We ran DFT-PBEsol on TaNb3N4 in C2 and found that its V/N is 11 A^3/atom.